Calculated properties

[DFT (r2SCAN)] AuIrS₂ in No. 166: G = 40.7 GPa, E-modulus = 111 GPa, lateral contraction ratio ν = 0.36, theoretical density = 9.79 g/cc, bulk modulus under hydrostatic loading = 123 GPa, universal anisotropy index (5G_V/G_R + K_V/K_R − 6) = 2.1
[DFT (r2SCAN)] SrMgPdCu in No. 160: ε_2 at 0.5 eV excluding the intraband (Drude) term = 61, ε_2 at 0.75 eV excluding the intraband (Drude) term = 62, ε_2 at 1 eV excluding the intraband (Drude) term = 26, ε_2 at 1.25 eV excluding the intraband (Drude) term = 13, ε_2 at 1.5 eV excluding the intraband (Drude) term = 7.5, ε_2 at 2 eV excluding the intraband (Drude) term = 4.8
[DFT (r2SCAN)] Fe₇Zn in No. 225: on-site magnetic moment m_Zn = -0.09 Bohr magnetons
[DFT (r2SCAN)] Ce₃N₂Te₂ in No. 12: orbital-resolved DOS at E_F for Ce 5d (eV⁻¹ per Ce atom) = 0.11, orbital-resolved DOS at E_F for Ce 4f (eV⁻¹ per Ce atom) = 3.52, orbital-resolved DOS at E_F for N 2p (eV⁻¹ per N atom) = 0.017, orbital-resolved DOS at E_F for Te 5s (eV⁻¹ per Te atom) = 0.002, orbital-resolved DOS at E_F for Te 5p (eV⁻¹ per Te atom) = 0.043
[hybrid DFT (HSE06)] Ni₅Pd in No. 59: theoretical band gap = 0.00 eV
[r²SCAN+rVV10] EuInBr₃ in No. 63: distance to the convex hull = 42 meV per atom, atomization energy per atom = 3.56 eV per atom, theoretical density = 4.98 g/cc
[DFT (r2SCAN)] RuRh4Ga5 in P4/mmm: volume = 13.5 Å^3/atom
[DFT (r2SCAN)] Mn₂PtAl in No. 119: G = 68.3 GPa, E-modulus = 175 GPa, lateral contraction ratio ν = 0.28, theoretical density = 9.61 g/cc, bulk modulus under hydrostatic loading = 135 GPa, universal anisotropy index (5G_V/G_R + K_V/K_R − 6) = 1.1
[r²SCAN+U] Sr₂MnPdO₆ in No. 148: incompressibility = 165 GPa
[DFT (r2SCAN)] FePd₅Cu₄ in No. 123: total magnetic moment per atom = 0.40 μB/atom
[DFT (r2SCAN)] PdAgZn₄ in No. 12: hyperbolic spectral bandwidth Δ(ħω) = 0.00 eV, absorptive part ε_2 of the interband dielectric function averaged from 800 to 2500 nm = 25
[DFT (r2SCAN)] NbCrAlC in No. 186: volume = 13.3 Å^3/atom